First-principles data

Crystal  Space group  Case  Functional  Remark  Result  observed
Zr5TiPt4Ni2  Pm  -  r2SCAN  -  density of states within about 0.4 eV of the Fermi energy 0.723 states/eV per atom  -
Ni2MgAsO6  R3  tellurium on the arsenic site, 1/4 substitution  HSE06  doubtful: the cell isn't fully relaxed  ΔE_sub -1.1 eV  -
Fe4ZrSi2  P42/mnm  (001) facet, t_film = 3.7 Å  HSE06  -  total magnetic moment per atom 1.7 Bohr magnetons per atom  -
ZnBi2MnO6  R3  Al substituting for Zn, 1 in 4  HSE06  -  ΔE_sub -4.4 eV  -
AlInAsSb  P3m1  (11-20) facet, t_film = 6.5 Å  HSE06  -  ionization potential 5.4 eV  -
Ca2Pt3Cu  R-3m  neutral Ca-on-Pt antisite, 24-atom cell  vdW-DF-C09  -  density of states within about 0.4 eV of the Fermi energy 0.421 states/eV per atom  -
Hg4CdSe3Te2  Imm2  (100) facet, t_film = 4.5 Å  PET-OMat-S (machine-learned potential)  -  E_surf 0.1 J/m^2  -
SrMnNiAs2  I-4m2  (100) surface, 6.0 Å film  r2SCAN  -  total magnetic moment per atom 0.6 Bohr magnetons per atom  -
InSbTe2S  Cm  -  PET-OMat-S+D3(BJ) (machine-learned potential)  -  volume per atom 29 Å³ per atom  -
Ni4CoFeS8  I-4m2  nitrogen on the sulfur site (next to 1 Co and 3 Ni), 1/16 substitution  r2SCAN+rVV10+SOC  -  density of states within about 0.4 eV of the Fermi energy 0.504 states/eV per atom  -
CrB-type NbB  -  -  HSE06  -  theoretical energy gap 0.0 eV  band gap = 0 eV (B_f, a metal, no gap)
ZnSnSeTe  -  neutral vacant selenium site in a sheet, 36-atom host supercell, chemical potentials taken from the elemental phases  r2SCAN  doubtful  E_f 3.5 eV  -
NaKCsP  P-3m1  -  PET-OMat-S (machine-learned potential)  doubtful: it relaxed to a cell whose proportions differ from the given one's by over 8%  enthalpy of formation -0.3 eV per atom  -
RhIr7  Fm-3m  gold on the iridium site (next to 10 Ir and 2 Rh), 1/28 substitution  TM  doubtful: it includes the strain energy of another functional's geometry  ΔE_sub 1.0 eV  -
NiCo4Fe  P3m1  (11-20) facet, t_film = 6.1 Å  HSE12  doubtful: the run may have ended in a false, metastable or unconverged electronic or spin state  work function φ 3.9 eV  -
Nb4B2SnAs  P-6m2  (11-20) surface, 6.6 Å film  r2SCAN  -  avg. NN distance r_NN 2.338 Å; vertical distance between the film's topmost and bottommost nuclei 5.557 Å; shortest interatomic contact 2.188 Å  -
Be3Nb  R-3m  W substituting for Nb (16-fold site), 1 in 12  HISS  doubtful: the average over energy may be far from the value at the Fermi level itself, and can even change the other way  density of states within about 0.4 eV of the Fermi energy 0.205 states/eV per atom  -
Bi8Mg4CaBa3  I4mm  -  PBEsol  -  ΔE_mix vs. P4/nmm BaMgBi2 and P4/nmm CaMgBi2 7.126 meV/atom  -
Mg4SeO3  Pm-3m  -  vdW-DF2  -  hole conductivity effective mass (directional harmonic mean) 0.675 m_e; G_Hill 71.81 GPa; Young's modulus E in the Hill approximation 173.7 GPa; max. Γ phonon freq. (computed cell) 524.8 cm-1; median energy of optical transitions 8.211 eV; Poisson's ratio (Voigt–Reuss–Hill average) 0.209  -
NiPt5As  Pmmm  germanium on the arsenic site, 1/4 substitution  PBEsol  -  ΔE_sub -0.5 eV  -
AgScLa2  P4mm  (110) facet, t_film = 10.0 Å  PBEsol  -  density of states within about 0.2 eV of the Fermi energy 1.240 states/eV per atom  -
Ni5Ru  Pmmn  (010) facet, t_film = 11.2 Å  PBEsol  -  work function φ 5.0 eV  -
Pt4Co2CuFe2  C2/m  -  EAM (force field)  -  bulk modulus B_0 206 GPa  -
Ni4CoSi10  C2/m  neutral cobalt on the silicon site (site 3 of 5), 45-atom host supercell, chemical potentials taken from the elemental phases  HSE06  doubtful: it includes the strain energy of another functional's geometry  E_f 0.2 eV  -